First-principles data

With r2SCAN with semicore states, we obtain for an O atom (bonded to 3 Ga at 1.87 to 1.92 Å) in amorphous In-Ga mixed oxide with a molar In-to-Ga ratio of 1:5 (no defects, quench #3) (remark: such values missed their lab check; a learned potential made the glass) an oxygen-17 quadrupolar coupling C_Q of 5.39 MHz. Calculations on an O atom (bonded to 3 Ga at 1.83 to 1.89 Å) in amorphous Ga-Zn oxide (Ga:Zn = 2:1) (defect-free, quenched sample 6) with LAK on r2SCAN geometries (remark: such values missed their lab check; a learned potential made the glass) yield an oxygen-17 quadrupolar coupling C_Q of 4.40 MHz. With r2SCAN with semicore states, we obtain for an O atom (bonded to 3 Ga at 1.84 to 2.03 Å) in amorphous Ga-Zn mixed oxide with a molar Ga-to-Zn ratio of 1:2 (no defects, quench #4) (remark: such values missed their lab check; a learned potential made the glass) an oxygen-17 quadrupolar coupling C_Q of 4.88 MHz. Calculations on an O atom (bonded to 3 In and 1 Zn at 2.03 to 2.31 Å) in amorphous In-Zn mixed oxide with a molar In-to-Zn ratio of 2:1 (no defects, quench #4) with LAK on r2SCAN geometries (remark: such values missed their lab check; a learned potential made the glass) yield an oxygen-17 quadrupolar coupling C_Q of 2.54 MHz. Calculations on an O atom (bonded to 1 Ga and 2 Zn; 2.59 Å from the defect) at interstitial H (charge -1; as a hydroxyl; nearest metals In at 2.5 Å, In at 2.5 Å, Zn at 2.9 Å, In at 2.9 Å and Zn at 3.0 Å) in amorphous In-Ga-Zn oxide (In:Ga:Zn = 2:1:3) with r²SCAN (remark: such values missed their lab check; a learned potential made the glass; metals trap two of the electrons, and in HSE06 such forms are almost never as stable as charge +1; includes a lasting rearrangement of the glass) yield an oxygen-17 quadrupolar coupling C_Q of 4.16 MHz and an electric-field-gradient (EFG) asymmetry η of 0.44. With LAK on r2SCAN geometries, we obtain for an O atom (bonded to 4 In; 3.21 Å from the defect) at an O vacancy holding two H (charge +2; as one H on metal and a hydroxyl; the missing O was bonded to 4 In; nearest metals In at 2.2 Å, In at 2.2 Å, In at 2.2 Å, In at 2.7 Å and In at 3.8 Å) in amorphous In-Ga mixed oxide with a molar In-to-Ga ratio of 3:1 (remark: such values missed their lab check; a learned potential made the glass) an oxygen-17 quadrupolar coupling C_Q of -1.84 MHz. With LAK on r2SCAN geometries, we obtain for an O atom (bonded to 4 In; 3.83 Å from the defect) at interstitial H (charge -1; as H on metal; nearest metals In at 1.7 Å, In at 1.8 Å, In at 2.7 Å, Zn at 3.4 Å and Zn at 3.6 Å) in amorphous In-Zn oxide (In:Zn = 5:1) (remark: such values missed their lab check; a learned potential made the glass; usually not the lowest form at this charge) an oxygen-17 quadrupolar coupling C_Q of 2.48 MHz. With LAK on r2SCAN geometries, we obtain for an O atom (of a hydroxyl; neighbours In at 2.23 Å (which has 6 O), In at 2.24 Å (6 O), Zn at 2.34 Å (6 O); H at 0.974 Å; 0.97 Å from the defect) at interstitial H (charge +1; as a hydroxyl; nearest metals In at 2.4 Å, Zn at 2.5 Å, Zn at 2.6 Å, In at 2.6 Å and In at 2.6 Å) in amorphous phase of In-Ga-Zn-O with 3:1:1 cation stoichiometry (remark: such values missed their lab check; a learned potential made the glass) an oxygen-17 quadrupolar coupling C_Q of -6.16 MHz and an electric-field-gradient (EFG) asymmetry η of 0.11. With r²SCAN, we obtain for an O atom (bonded to 2 In and 1 Zn; 2.68 Å from the defect) at interstitial H (charge -1; as a hydroxyl; nearest metals Zn at 2.4 Å, Zn at 2.4 Å, Zn at 2.4 Å, Zn at 2.4 Å and In at 2.5 Å) in amorphous In-Zn mixed oxide with a molar In-to-Zn ratio of 1:2 (remark: such values missed their lab check; a learned potential made the glass; it may ionize in a larger cell; metals trap two of the electrons, and in HSE06 such forms are almost never as stable as charge +1) an oxygen-17 quadrupolar coupling C_Q of 4.57 MHz and an electric-field-gradient (EFG) asymmetry η of 0.60. With r²SCAN, we obtain for an O atom (neighbours Ga at 1.85 Å (which has 4 O), In at 2.19 Å (6 O), In at 2.43 Å (5 O), In at 2.50 Å (6 O); 2.85 Å from the defect) at interstitial H (charge -1; as H on metal; nearest metals In at 1.7 Å, In at 3.0 Å, Ga at 3.1 Å, Ga at 3.3 Å and Ga at 3.6 Å) in amorphous phase of In-Ga-Zn-O with 2:3:1 cation stoichiometry (remark: such values missed their lab check; a learned potential made the glass; usually not the lowest form at this charge) an oxygen-17 quadrupolar coupling C_Q of 3.44 MHz and an electric-field-gradient (EFG) asymmetry η of 0.68. With HSE06 on r2SCAN geometries, we obtain for an O atom (bonded to 2 Ga and 2 Zn; 3.37 Å from the defect) at an O vacancy (charge +2; the missing O was bonded to 1 Ga and 3 Zn; nearest metals Ga at 2.2 Å, Zn at 2.7 Å, Zn at 2.8 Å, Zn at 2.8 Å and Zn at 3.1 Å) in amorphous Ga-Zn oxide (Ga:Zn = 1:1) (remark: such values missed their lab check; a learned potential made the glass; includes a lasting rearrangement of the glass) an oxygen-17 quadrupolar coupling C_Q of -1.89 MHz. Calculations on an O atom (bonded to 2 In and 2 Zn at 1.91 to 2.28 Å) in amorphous phase of In-Ga-Zn-O with 3:2:1 cation stoichiometry (no defects, quench #5) with LAK on r2SCAN geometries (remark: such values missed their lab check; a learned potential made the glass) yield an oxygen-17 quadrupolar coupling C_Q of 2.80 MHz. With r²SCAN, we obtain for an O atom (bonded to 1 In, 1 Ga and 1 Zn; 2.68 Å from the defect) at an O vacancy (charge +2; the missing O was bonded to 2 In, 1 Ga and 1 Zn; nearest metals Zn at 2.2 Å, In at 2.3 Å, In at 2.3 Å, Ga at 2.9 Å and Ga at 3.2 Å) in amorphous phase of In-Ga-Zn-O with 1:3:2 cation stoichiometry (remark: such values missed their lab check; a learned potential made the glass) an oxygen-17 quadrupolar coupling C_Q of 4.93 MHz and an electric-field-gradient (EFG) asymmetry η of 0.60. With LAK on r2SCAN geometries, we obtain for an O atom (bonded to 2 Ga and 1 Zn; to 3 Ga without the defect; 3.90 Å from the defect) at an O vacancy with one H 2.4 Å away (charge -1; as H on metal; the missing O was bonded to 3 Ga; the metals nearest to the vacant site are Ga at 1.4 Å, Zn at 2.0 Å, Ga at 2.3 Å, Zn at 3.0 Å and Ga at 3.2 Å) in amorphous phase of In-Ga-Zn-O with 1:2:1 cation stoichiometry (remark: such values missed their lab check; a learned potential made the glass; metals trap two of the electrons, and in HSE06 such forms are almost never as stable as charge +1) an oxygen-17 quadrupolar coupling C_Q of 4.16 MHz. With LAK on r2SCAN geometries, we obtain for an O atom (bonded to 1 In and 3 Zn; to 2 In and 2 Zn without the defect; 2.68 Å from the defect) at an O vacancy (charge +2; the missing O was bonded to 4 Zn; nearest metals Zn at 1.5 Å, Zn at 1.9 Å, Zn at 2.8 Å, Zn at 2.9 Å and Zn at 3.0 Å) in amorphous In-Zn mixed oxide with a molar In-to-Zn ratio of 1:3 (remark: such values missed their lab check; a learned potential made the glass; includes a lasting rearrangement of the glass) an oxygen-17 quadrupolar coupling C_Q of -2.91 MHz. With LAK on r2SCAN geometries, we obtain for an O atom (bonded to 3 Ga; 3.21 Å from the defect) at an O vacancy (charge +2; the missing O was bonded to 4 Ga; nearest metals Ga at 2.1 Å, Ga at 2.1 Å, Ga at 2.3 Å, Ga at 2.4 Å and Ga at 3.1 Å) in am-Ga2O3 (remark: such values missed their lab check; a learned potential made the glass) an oxygen-17 quadrupolar coupling C_Q of 6.38 MHz.